DFT results

RPBE + harmonic transition-state theory on rescaled r²SCAN geometries and vibrations predicts that S migration by the interstitial mechanism in TaN (P-62m) (at rest S takes a site of N and pushes that atom out, in the fastest direction, along [001]) (remark: not checked against measurements; the small cell strains the interstitial, raising its energy; the small cell strains the saddle, raising its energy; one saddle of the network is mostly a move of host atoms, with an assumed prefactor; a lower path may have been missed; most of the impurity would be trapped at vacancies, so a measured diffusivity would be lower) has a log10 of the diffusivity in m²/s (100 °C) of -64.2, a log10 of the diffusivity in m²/s (400 °C) of -38.9, a log10 of the diffusivity in m²/s (800 °C) of -27.1, an activation energy of diffusion (Arrhenius slope at 400 °C) of 4.22 eV and a log10 of the diffusion prefactor D0 in m²/s (400 °C) of -7.3.
DFT-r2SCAN gives an O atom (bonded to 1 In and 2 Ga; 3.22 Å from the defect) at an O vacancy (charge 0; the missing O was bonded to 3 In and 1 Ga; nearest metals Ga at 1.6 Å, In at 1.8 Å, In at 2.6 Å, In at 2.7 Å and Ga at 3.2 Å) in amorphous In-Ga-Zn oxide (In:Ga:Zn = 1:4:1) (remark: such values missed their lab check; a learned potential made the glass) a quadrupole coupling C_Q of ¹⁷O of 3.80 MHz and a field-gradient asymmetry η of 0.63.
r²SCAN+rVV10 gives magnesium-doped Hf0.25Zr0.75O2 in the polar Pca2_1 phase, Mg on 3.12% of cation sites with compensating V_O on 1.56% of O sites (stress-free, one Zr24Hf7MgO63 SQS, monodomain, 1 = long axis, 3 = polarization direction with fluorite as the nonpolar reference) (remark: not checked against measurements) an elastic constant C44 of 84 GPa, an elastic constant C55 of 82 GPa and an elastic constant C66 of 118 GPa.
DFT-HSE06 gives a Si dangling bond (backed by three Si, a centre of the Pb family) with N in place of the Si near the interface of SiO2 on (110) silicon (0.8 angstroms inside the silicon from interface 2) (remark: one site in one model; shallow levels aren't counted) a stable charge across the gap of Si of 0.00 e.